Calculated properties

ordered LiHf₀.₇₅Ti₀.₂₅RhPb in #215 by MACE-MPA-0+D3(BJ) (machine-learned potential) → polycrystalline transverse sound velocity 2.311 km s⁻¹, ΘD (elastic) 303.0 K
CoNi2Al2 in I4/mmm, (001) surface, 7.2 Å film by mBEEF → calculated band gap 0.00 eV
(010) SrLaCuSe₃ surface in #11, 10.3 Å film by r2SCAN meta-GGA → valence band maximum below the vacuum level 4.87 eV
CsLiHgSe2 in C2/m, neutral Se vacancy, 30-atom cell by HSE06 hybrid DFT → calculated maximum gap around the Fermi energy 2.523 eV, calculated E_LUMO − E_HOMO 2.523 eV
(110) L-Mg₂NF surface, 8.9 Å film by TASK → electron affinity 1.10 eV
Sn₄Ge₂STe₅ in #156, neutral tin monovacancy (V_Sn) (site 2 of 4), 36-atom cell by r2SCAN meta-GGA → average outward breathing displacement of the defect's nearest neighbours 0.003 angstrom, greatest distance moved by any host atom 0.165 angstrom
RuCoAg2 in P-3m1 by PBEsol+SOC → density of electronic states g(E) within roughly 0.4 eV on either side of the Fermi level 1.016 states/eV per atom, max. atomic spin moment ms 1.770 μ_B, maximum magnitude of the site-projected orbital moment 0.107 μ_B
PdIn in #12, neutral indium monovacancy (V_In) (next to 6 Pd), 30-atom cell, In-rich by MACE-MPA-0 (machine-learned potential) → E_form 1.28 eV
ordered Mg₀.₄Hg₀.₂Zn₀.₄S in #8, neutral magnesium monovacancy (V_Mg) (site 1 of 2), 30-atom cell by GGA-PBEsol (remark: doubtful: the moment doesn't fit the electron count, so bands are partly filled on this k-mesh) → calculated maximum gap around the Fermi energy 1.398 eV, calculated E_LUMO − E_HOMO 0.000 eV
Nb₂PtSi₂ in #12, neutral oxygen interstitial (Oᵢ), 30-atom cell by r2SCAN+rVV10 (remark: doubtful: the average over energy may be far from the value at the Fermi level itself, and can even change the other way) → density of electronic states g(E) within roughly 0.4 eV on either side of the Fermi level 0.410 states/eV per atom
(101̄0) CsNa₂Bi surface in #164, 9.7 Å film by r2SCAN meta-GGA (remark: doubtful: the gap is so narrow that the bands may be crossed or inverted) → calculated Eg (direct) 0.119 eV
(001) VMo₂ surface in #139, 9.2 Å film by HISS (remark: doubtful: it includes the strain energy of another functional's geometry) → surface energy γ 4.32 J m⁻²
LuInI₆ in #5, isolated sheet, 1 layer by rev-vdW-DF2 → hole effective mass (harmonic mean over directions) 0.568 m0
HfCr₃Ge₂ in #194 by r2SCAN meta-GGA (remark: doubtful) → density of electronic states g(E) within roughly 0.4 eV on either side of the Fermi level 0.476 states/eV per atom, spin polarisation in the vicinity of the Fermi level -57.03 %, max. atomic spin moment ms 2.796 μ_B
Zr₂Ru₃NiSi₂Ge in #38 by MS1 (remark: doubtful: the cell and its end members may not have kept one structure) → ΔE_mix vs. Amm2 Zr₂Ru₃NiSi₃ and Amm2 Zr₂Ru₃NiGe₃ 20.98 meV/atom
(110) Mg₂AuAg surface in #225, 11.5 Å film by TM → calculated band gap 0.00 eV
(100) ordered Hf₀.₅Ti₀.₅NiSi surface in #31, 3.7 Å film by r2SCAN meta-GGA → surface energy γ 2.40 J m⁻²
CuAsO₂, neutral oxygen monovacancy (V_O) in a sheet, 32-atom cell by HSE06 hybrid DFT (remark: doubtful) → electron affinity 2.14 eV
Ga₂STe₂ in #44, neutral gallium-on-tellurium antisite (Ga_Te), 35-atom cell, from the pure elements by HSE06 hybrid DFT (remark: doubtful: it includes the strain energy of another functional's geometry) → E_form 2.26 eV
zinc-blende CdS in F-43m, V substituting for Cd, 1 in 16 by OFR2 (remark: doubtful: the moment doesn't fit the electron count, so bands are partly filled on this k-mesh) → net spin magnetisation per cell 2.853 μ_B, max. atomic spin moment ms 2.255 μ_B
Ca₃Pd₂As₄ in #12, neutral arsenic monovacancy (V_As) (next to 2 As and 1 Pd), 36-atom cell, from the pure elements by r2SCAN+SOC (remark: doubtful: it includes the strain energy of another functional's geometry) → E_form 1.00 eV
HfAuIn in #63 by GGA-PBEsol → density of electronic states g(E) within roughly 0.4 eV on either side of the Fermi level 0.381 states/eV per atom
AgCrTiS₄ in #3 by HSEsol → calculated maximum gap around the Fermi energy 0.758 eV, calculated E_LUMO − E_HOMO 0.758 eV, max. atomic spin moment ms 2.901 μ_B
Zr₂PtGa₃ in #194, neutral zirconium-on-platinum antisite (Zr_Pt), 36-atom cell by mBEEF → density of electronic states g(E) within roughly 0.4 eV on either side of the Fermi level 0.750 states/eV per atom
(010) BaAg₂Te₂ surface in #62, 9.2 Å film by HISS → calculated Eg (direct) 2.134 eV
Fe₂Co in #187, nickel incorporated on the cobalt sublattice (Ni_Co), 12.5% Ni by MS0 (remark: doubtful: the cells may be in different spin or electronic states, so their differences needn't come from the stated change) → density of electronic states g(E) within roughly 0.4 eV on either side of the Fermi level 1.048 states/eV per atom, net spin magnetisation per cell 52.28 μ_B
(101) AgBiF₄ surface in #123, 13.0 Å film by HSE06 hybrid DFT → calculated Eg (direct) 4.115 eV
(100) Y₅PtSe₄ surface in #139, 8.0 Å film by r2SCAN meta-GGA → WF 3.11 eV
Ti₄SiC₂Sb in #187 by HSE12 → calculated band gap 0.00 eV
Ba2ZnAl7 in P-4m2, neutral Al vacancy (site 1 of 5), 40-atom cell, from the pure elements by r2SCAN+SOC (remark: doubtful: it includes the strain energy of another functional's geometry) → E_form 1.52 eV
(0001) YBiO₃ surface in #148, 19.7 Å film by DFT-LDA (remark: doubtful: it includes the strain energy of another functional's geometry) → surface energy γ 1.27 J m⁻²
moissanite-6H (SiC), ruthenium incorporated on the silicon sublattice (Ru_Si) (site 2 of 3), 1 in 24 by r2SCAN meta-GGA → a 3.089 angstrom, lattice parameter c 15.17 angstrom, average distance from the dopant site to its 4 nearest neighbors 1.982 angstrom, atomic volume change ΔΩ/Ω0 1.121 %